1. GaNiTa (space group P-62m), at the lattice parameters of ZrNiGa: r²SCAN N(E) within ~0.2 eV of EF 0.841 states/eV per atom
2. NbBi2CaO6 (space group R3): LDA N(E) within ~0.2 eV of EF 0.224 states/eV per atom
3. V2CO (space group P63/mmc), sheared by +2.4% between the [0001] and [1-100] axes: r2SCAN+D3(BJ) N(E) within ~0.2 eV of EF 0.550 states/eV per atom, strain-induced change in total energy 1.780 meV per atom, σ_shear 2.621 GPa
4. W3Ta5 (space group P4/mmm): LDA N(E) within ~0.2 eV of EF 0.932 states/eV per atom
5. Al3Co4Ge (space group Pmmm), uniaxial [001] strain of -3%: r²SCAN N(E) within ~0.2 eV of EF 0.389 states/eV per atom, electron spin polarization in an energy window around EF 60.60 %, maximum spin magnetic moment on a single atom 0.553 Bohr magnetons
6. LaIrFeB2 (space group I-4m2): HISS N(E) within ~0.2 eV of EF 0.159 states/eV per atom
7. hcp Fe, under uniaxial strain of +3% in the [1-100] direction, other dimensions fixed: TM N(E) within ~0.2 eV of EF 1.253 states/eV per atom, average Fermi velocity 3.453 10⁵ m/s, strain-induced change in total energy 15.77 meV per atom, axial stress under uniaxial loading (tensile positive) 16.27 GPa
8. Hg4La2Ba (space group Immm): HSE06 N(E) within ~0.2 eV of EF 0.775 states/eV per atom
9. LiMgLa2Ru2Si4 (space group C222), -1.5% biaxial strain in the (001) plane: LDA N(E) within ~0.2 eV of EF 0.732 states/eV per atom
10. Ni3IrGe2Si2 (space group Pm), uniaxial [001] strain of +2.4%: PBEsol N(E) within ~0.2 eV of EF 0.286 states/eV per atom, strain-induced change in total energy 3.596 meV per atom, axial stress under uniaxial loading (tensile positive) 3.704 GPa
11. In2AgAu2Pt (space group R3m): HSEsol N(E) within ~0.2 eV of EF 0.335 states/eV per atom
12. Ti2PtAl3 (space group Cmmm), +4.5% shear strain between [100] and [010]: r²SCAN N(E) within ~0.2 eV of EF 0.614 states/eV per atom, strain-induced change in total energy 9.889 meV per atom, σ_shear 4.618 GPa
13. PtCo3V2 (space group C2): PBEsol N(E) within ~0.2 eV of EF 1.326 states/eV per atom, electron spin polarization in an energy window around EF -33.16 %, maximum spin magnetic moment on a single atom 0.800 Bohr magnetons
14. InHf3P (space group Cmcm), uniaxial [010] strain of +2.4%: HISS N(E) within ~0.2 eV of EF 0.522 states/eV per atom
15. V5Ge (space group Cmmm), +0.75% isotropic strain within the (100) plane: mBEEF N(E) within ~0.2 eV of EF 0.882 states/eV per atom
16. NpAsTe (space group P4/nmm), uniaxial [001] strain of +1%: r²SCAN N(E) within ~0.2 eV of EF 1.370 states/eV per atom, electron spin polarization in an energy window around EF 89.03 %, maximum spin magnetic moment on a single atom 3.611 Bohr magnetons